Calculated properties

interstitial H in amorphous In-Ge-O with an In/Ge atomic ratio of 5/1; DD-PBE0 (remark: a learned potential made the glass; not checked against measurements; some of its traps are shallow in r2SCAN, and may ionise in a larger cell); standard deviation over samples of the +1/-1 transition level, between each charge's most stable site 0.17 eV